lanthanum fluoride selenide [P63/mmc, hexagonal], p-type carriers
functional: r²SCAN with spin–orbit coupling
Seebeck coefficient S at T = 300 K and doping concentration 1e+18 cm⁻³: 520 μV K⁻¹
Seebeck coefficient S at T = 300 K and doping concentration 1e+19 cm⁻³: 325 μV K⁻¹
Seebeck coefficient S at T = 300 K and doping concentration 1e+20 cm⁻³: 147 μV K⁻¹
Seebeck coefficient S at T = 300 K and doping concentration 1e+21 cm⁻³: 43 μV K⁻¹